Calculated properties

At the r2SCAN level, hexagonal MnPtGa shows a calculated bandgap energy of 0.00 eV. According to PET-MAD-S 1.6+D3(BJ) (machine-learned potential), Sc5AlN6 (C2/m, No. 12) (remark: without LO-TO splitting) has a highest phonon wavenumber at q = 0 (without LO–TO splitting) of 717 cm^-1. At the SevenNet-0+D3(BJ) (machine-learned potential) level, YSc4AlN6 (Cm, No. 8) shows a VRH shear modulus G of 110.6 GPa, a Young's modulus (Voigt–Reuss–Hill average) of 282.5 GPa, a Poisson's ratio from the Hill-averaged bulk and shear moduli of 0.277, a longitudinal wave velocity of the polycrystalline aggregate of 8.790 km s⁻¹, a polycrystalline transverse sound velocity of 4.885 km s⁻¹ and a Debye temperature from elastic wave velocities of 721.1 K. According to PET-OMat-S (machine-learned potential), Ni2ZnTi (Fm-3m, No. 225) has a mean atomic volume of 12.6 Å^3/atom. According to PBE, Sc4MnGa3 (I4/mcm, No. 140) has a magnetic moment of 0.00 μ_B/atom. According to PBE+D2, Nb3AsP2 (Cm) (Cm order with 25% unlike pairs) has a DOS near EF (about ±0.4 eV) of 0.294 states/eV per atom. According to PBEsol, BiCl3 (Pm-3m, No. 221) (ε_biax = +2% in the (001) plane, all other strains zero) (remark: doubtful: the k-mesh, or the interpolation on it, may be too coarse) has an average electronic part of the relative permittivity of 5.039 and an isotropically averaged refractive index n(λ → ∞) of 2.245. At the PBEsol level, a 2D form of HAlO2 (+1.2% in-plane uniaxial strain perpendicular to the shortest lattice vector) shows a unit cell dimension a of 2.882 Å, a b-axis length of 3.718 Å, a distance between the outermost atomic planes of 5.267 Å, a d_max from O to its first coordination shell of 1.965 Å and an in-plane lateral strain of -0.257 %. According to r2SCAN, Ti2CdSi (Pmmm, No. 47) (sheared by +5.4% between the [010] and [100] axes) has a DOS near EF (about ±0.2 eV) of 0.794 states/eV per atom, an average Fermi velocity of 2.538 10⁵ m/s, an elastic strain energy of 12.73 meV per atom and a tangential stress of 4.665 GPa. According to PBEsol, ScAlGa2N4 (Pm, No. 6) (sheared by +5.4% between the [001] and [100] axes) has an electron effective mass m* of 0.26 m₀. At the PBEsol level, Sr2ZrTiO6 (P4/mmm, No. 123) shows a compression modulus of 174 GPa. According to PW91, Ni (Fm-3m, No. 225) has a DOS near EF (about ±0.2 eV) of 1.727 states/eV per atom, an average Fermi velocity of 2.702 10⁵ m/s, a spin polarisation in the vicinity of the Fermi level of -79.72 %, a VRH shear modulus G of 90.12 GPa, a Young's modulus (Voigt–Reuss–Hill average) of 234.5 GPa and an elastic modulus C11 of 271.4 GPa. When it is measured, the shear modulus is 79 GPa (fcc, commercial purity), the Young's modulus is 207 GPa (fcc, average) and the C11 is 248.1 GPa (fcc, 298 K).